DFT results

Crystal & Space group & System & Theory & Remark & Result \\
\hline
CaCu2Ge & P63/mmc & (10-10) surface, 3.6 Å film & r²SCAN & doubtful & N(E) within ~0.2 eV of EF 0.335 states/eV per atom \\
Zr3RhGa5 & P-62m & (10-10) surface, 17.2 Å film & HSE06 & - & N(E) within ~0.2 eV of EF 0.234 states/eV per atom \\
Mg₅Pd₄Sn & P4/mmm, tetragonal & - & HSE06 & - & N(E) within ~0.2 eV of EF 0.273 states/eV per atom \\
YPdBi2 & P4/nmm & - & r²SCAN & - & N(E) within ~0.2 eV of EF 0.528 states/eV per atom \\
NbPt & - & thin (100)-oriented layer, ca. 9 Å thick & LDA (VWN) & - & N(E) within ~0.2 eV of EF 1.032 states/eV per atom \\
Co₂Al₃ & R-3m, rhombohedral & (10-11) surface, slab thickness = 9.4 Å & r2SCAN+rVV10 & - & N(E) within ~0.2 eV of EF 0.432 states/eV per atom; spin polarization near the Fermi level -10.54 %; largest atomic spin magnetic moment 1.843 Bohr magnetons \\
USiS & P4/nmm, tetragonal & (100) surface, slab thickness = 9.3 Å & PBEsol & - & N(E) within ~0.2 eV of EF 1.847 states/eV per atom; spin polarization near the Fermi level 62.64 %; largest atomic spin magnetic moment 1.784 Bohr magnetons \\
Ag4Cu & Cmcm & (100) surface, 7.9 Å film & r²SCAN & doubtful & N(E) within ~0.2 eV of EF 0.241 states/eV per atom \\
Ba₂SnGe & Amm2, orthorhombic & (010) surface, slab thickness = 7.7 Å & r2SCAN+rVV10 & - & N(E) within ~0.2 eV of EF 0.911 states/eV per atom \\
NiGe4 & P4/nbm & (101) surface, 7.6 Å film & WC & doubtful & N(E) within ~0.2 eV of EF 0.301 states/eV per atom \\
Mg₃PdCu & Cmcm, orthorhombic & (100) surface, slab thickness = 6.7 Å & r²SCAN & doubtful & N(E) within ~0.2 eV of EF 0.361 states/eV per atom \\
NbW₄Mo₂ & Fmm2, orthorhombic & - & HSE06 & - & N(E) within ~0.2 eV of EF 0.335 states/eV per atom \\
YTi₂Co₂ & I4/mmm, tetragonal & (100) surface, slab thickness = 12.3 Å & HISS & - & N(E) within ~0.2 eV of EF 0.622 states/eV per atom \\
MnAl₂Ge & - & thin (001)-oriented layer, ~8 Å thick, indexed on the ordered crystal's axes, outermost Al replaced by Ga & BEEF-vdW & - & N(E) within ~0.2 eV of EF 0.726 states/eV per atom; spin polarization near the Fermi level -57.32 %; largest atomic spin magnetic moment 2.220 Bohr magnetons \\
Pd₄Au₃Sn₂ & C2/m, monoclinic & (010) surface, slab thickness = 8.3 Å & HISS & doubtful & N(E) within ~0.2 eV of EF 0.265 states/eV per atom \\
SnAsTe3 & R3m & - & LDA & - & N(E) within ~0.2 eV of EF 0.469 states/eV per atom \\